First-principles data

| formula | system | functional | remark | result |
|---|---|---|---|---|
| polar orthorhombic (Pca21) Hf0.5Zr0.5O2 with Ga on 6.25% of the cation sites and compensating vacancies on 1.56% of the O sites | (111) film at -1% biaxial strain, one quasi-random Hf15Zr15Ga2O63 cell, lowest unconstrained path found for polarization reversal in 32 formula units | HSE06 on r2SCAN+rVV10 geometries | not checked against measurements | switching barrier E$_b$ 17.6 meV per formula unit |
| wurtzite AlN alloyed with In at 33.3% of the cation sites | (0001) film at +3% biaxial strain, one quasi-random Al32In16N48 cell, lowest unconstrained path found for polarization reversal in 48 formula units | HSE06 on r2SCAN+rVV10 geometries | not checked against measurements | switching barrier E$_b$ 79.1 meV per formula unit |
| Mg/Ti co-substituted wurtzite GaN with cation-site fractions of 12.5% Mg and 12.5% Ti | stress-free, one quasi-random Ga36Mg6Ti6N48 cell, lowest unconstrained path found for polarization reversal in 48 formula units | LDA | not checked against measurements | switching barrier E$_b$ 85.8 meV per formula unit |
| polar orthorhombic (Pca21) ZrO$_2$ with Y on 12.5% of the cation sites and compensating vacancies on 3.12% of the O sites, with the dopants filling adjacent cation planes in turn, normal to the polar phase's b axis | stress-free, Zr28Y4O62 cell, lowest unconstrained path found for polarization reversal in 32 formula units | r²SCAN | not checked against measurements; the polar phase is strongly distorted | switching barrier E$_b$ 6.8 meV per formula unit |
| ZnO (wurtzite), Ti content 2.08% of cation sites, compensating cation vacancies 2.08% of cation sites | stress-free, one quasi-random Zn46TiO48 cell, lowest unconstrained path found for polarization reversal in 48 formula units | HSE06 on r2SCAN+rVV10 geometries | not checked against measurements | switching barrier E$_b$ 47.1 meV per formula unit |
| ZrO$_2$:(Y,Nb) in the polar Pca2₁ phase, on 6.25% and 6.25% of cation sites respectively | stress-free, one quasi-random Zr28Y2Nb2O64 cell, lowest unconstrained path found for polarization reversal in 32 formula units | HSE06 on r2SCAN+rVV10 geometries | not checked against measurements; its saddle is one of uniform reversal | switching barrier E$_b$ 25.7 meV per formula unit |
| wurtzite AlN alloyed with Yb at 33.3% of the cation sites | stress-free, one quasi-random Al32Yb16N48 cell, uniform polarization reversal through the layered hexagonal structure | HSE06 on r2SCAN+rVV10 geometries | not checked against measurements | switching barrier E$_b$ 181.6 meV per formula unit |
| HfO$_2$:(In,Nb) in the polar Pca2₁ phase, on 3.12% and 3.12% of cation sites respectively | stress-free, one quasi-random Hf30InNbO64 cell, uniform polarization reversal with the polar and spacer layers swapping roles | r²SCAN | not checked against measurements | switching barrier E$_b$ 55.7 meV per formula unit; reaction energy of polarization switching, E$_{final}$ − E$_{initial}$, without dopant rearrangement -0.1 meV per formula unit; switched charge density along c divided by two (P$_s$) 51.9 μC/cm² |
| Hf$_{0.5}$Zr$_{0.5}$O$_2$ (polar orthorhombic Pca2₁) doped with Mg on 3.12% of the cation sublattice and charge-balanced by vacancies on 1.56% of O sites | (111) film at -1% biaxial strain, one quasi-random Zr16Hf15MgO63 cell, uniform polarization reversal with the polar and spacer layers swapping roles | LDA | not checked against measurements | switching barrier E$_b$ 53.4 meV per formula unit; reaction energy of polarization switching, E$_{final}$ − E$_{initial}$, without dopant rearrangement 24.3 meV per formula unit; switched charge density along c divided by two (P$_s$) 54.4 μC/cm² |
| Mg/Ta co-substituted wurtzite AlN with cation-site fractions of 16.7% Mg and 8.33% Ta | (0001) film at +1% biaxial strain, one quasi-random Al36Mg8Ta4N48 cell, uniform polarization reversal through the layered hexagonal structure | r²SCAN | not checked against measurements | switching barrier E$_b$ 255.2 meV per formula unit; reaction energy of polarization switching, E$_{final}$ − E$_{initial}$, without dopant rearrangement 6.5 meV per formula unit; switched charge density along c divided by two (P$_s$) 122.1 μC/cm² |
| polar orthorhombic (Pca21) ZrO2 with Mg on 3.12% of the cation sites and compensating vacancies on 1.56% of the O sites | (001) film at 0% biaxial strain, one quasi-random Zr31MgO63 cell, uniform polarization reversal through the tetragonal structure | r²SCAN | not checked against measurements | switching barrier E$_b$ 32.4 meV per formula unit; reaction energy of polarization switching, E$_{final}$ − E$_{initial}$, without dopant rearrangement 7.9 meV per formula unit; switched charge density along c divided by two (P$_s$) 47.5 μC/cm² |
| polar o-Hf$_{0.5}$Zr$_{0.5}$O$_2$ (Pca2_1) with a cation sublattice that is 12.5% W and 6.25% vacant, the vacancies compensating the W | stress-free, one quasi-random Zr14Hf12W4O64 cell, lowest unconstrained path found for polarization reversal in 32 formula units | LDA | not checked against measurements; the polar phase is strongly distorted | switching barrier E$_b$ 24.9 meV per formula unit |
| HfO$_2$:(Y,Ta) in the polar Pca2₁ phase, on 3.12% and 3.12% of cation sites respectively | stress-free, one quasi-random Hf30YTaO64 cell, uniform polarization reversal with the polar and spacer layers swapping roles | LDA | not checked against measurements; another path to the same state is lower | switching barrier E$_b$ 128.8 meV per formula unit |
| Ca/Ta co-substituted wurtzite AlN with cation-site fractions of 25% Ca and 12.5% Ta | stress-free, one quasi-random Al30Ca12Ta6N48 cell, lowest unconstrained path found for polarization reversal in 48 formula units | PBEsol | not checked against measurements | switching barrier E$_b$ 50.3 meV per formula unit |
| HfO$_2$ (polar orthorhombic Pca2₁) doped with Sr on 3.12% of the cation sublattice and charge-balanced by vacancies on 1.56% of O sites | (111) film at 0% biaxial strain, one quasi-random Hf31SrO63 cell, uniform polarization reversal with the polar and spacer layers swapping roles | HSE06 on r2SCAN+rVV10 geometries | not checked against measurements; may be too low, as this method's own top may lie elsewhere; another path to the same state is lower | switching barrier E$_b$ 61.0 meV per formula unit |
| polar orthorhombic (Pca21) Hf0.5Zr0.5O2 with Al on 12.5% of the cation sites and Nb on 12.5% of the cation sites | stress-free, one quasi-random Hf12Zr12Al4Nb4O64 cell, uniform polarization reversal with the polar and spacer layers swapping roles | r2SCAN+rVV10 | not checked against measurements | switching barrier E$_b$ 26.0 meV per formula unit; reaction energy of polarization switching, E$_{final}$ − E$_{initial}$, without dopant rearrangement 8.9 meV per formula unit; switched charge density along c divided by two (P$_s$) 37.8 μC/cm² |
| polar orthorhombic (Pca21) Hf0.5Zr0.5O2 with Sc on 6.25% of the cation sites and compensating vacancies on 1.56% of the O sites | (111) film at +1% biaxial strain, one quasi-random Hf15Zr15Sc2O63 cell, uniform polarization reversal through the tetragonal structure | HSE06 on r2SCAN+rVV10 geometries | not checked against measurements | switching barrier E$_b$ 45.0 meV per formula unit |
| hexagonal wurtzite AlN with a cation-site Ti fraction of 4.17% and an anion-site C fraction of 4.17% | stress-free, one quasi-random Al46Ti2C2N46 cell, uniform polarization reversal through the layered hexagonal structure | PBEsol | not checked against measurements | switching barrier E$_b$ 171.2 meV per formula unit; reaction energy of polarization switching, E$_{final}$ − E$_{initial}$, without dopant rearrangement 14.3 meV per formula unit; switched charge density along c divided by two (P$_s$) 131.8 μC/cm² |
| wurtzite GaN alloyed with Gd at 8.33% of the cation sites | (0001) film at +2% biaxial strain, one quasi-random Ga44Gd4N48 cell, lowest unconstrained path found for polarization reversal in 48 formula units | r2SCAN+rVV10 | not checked against measurements | switching barrier E$_b$ 91.0 meV per formula unit |
| Hf$_{0.25}$Zr$_{0.75}$O$_2$, polar orthorhombic Pca21 structure, O sublattice 1.56% vacant with no charge compensation | stress-free, one quasi-random Zr24Hf8O63 cell, uniform polarization reversal with the polar and spacer layers swapping roles | PBEsol | not checked against measurements | switching barrier E$_b$ 49.8 meV per formula unit; reaction energy of polarization switching, E$_{final}$ − E$_{initial}$, without dopant rearrangement 7.6 meV per formula unit; switched charge density along c divided by two (P$_s$) 55.1 μC/cm² |
| Al$_{0.75}$Sc$_{0.25}$N (wurtzite), Ge content 6.25% of cation sites, compensating cation vacancies 2.08% of cation sites | stress-free, one quasi-random Al32Sc12Ge3N48 cell, uniform polarization reversal through the layered hexagonal structure | LDA | not checked against measurements | switching barrier E$_b$ 97.8 meV per formula unit; reaction energy of polarization switching, E$_{final}$ − E$_{initial}$, without dopant rearrangement 3.9 meV per formula unit; switched charge density along c divided by two (P$_s$) 116.2 μC/cm² |
| polar o-ZrO$_2$ (Pca2_1) with a cation sublattice that is 12.5% Nb and 3.12% vacant, the vacancies compensating the Nb | stress-free, one quasi-random Zr27Nb4O64 cell, uniform polarization reversal through the tetragonal structure | r2SCAN+rVV10 | not checked against measurements; the tetragonal structure is distorted | switching barrier E$_b$ 41.8 meV per formula unit; reaction energy of polarization switching, E$_{final}$ − E$_{initial}$, without dopant rearrangement 4.9 meV per formula unit; switched charge density along c divided by two (P$_s$) 54.8 μC/cm² |
| ZrO$_2$:(Al,Ta) in the polar Pca2₁ phase, on 6.25% and 6.25% of cation sites respectively | stress-free, one quasi-random Zr28Al2Ta2O64 cell, uniform polarization reversal with oxygen crossing the cation planes, through Pbcm | r²SCAN | not checked against measurements | switching barrier E$_b$ 141.4 meV per formula unit; reaction energy of polarization switching, E$_{final}$ − E$_{initial}$, without dopant rearrangement 1.0 meV per formula unit; switched charge density along c divided by two (P$_s$) 78.5 μC/cm² |
| polar orthorhombic (Pca21) HfO2 with Ca on 3.12% of the cation sites and compensating vacancies on 1.56% of the O sites | (111) film at +2% biaxial strain, one quasi-random Hf31CaO63 cell, uniform polarization reversal with oxygen crossing the cation planes, through Pbcm | PBEsol | not checked against measurements | switching barrier E$_b$ 167.4 meV per formula unit; reaction energy of polarization switching, E$_{final}$ − E$_{initial}$, without dopant rearrangement -1.5 meV per formula unit; switched charge density along c divided by two (P$_s$) 69.6 μC/cm² |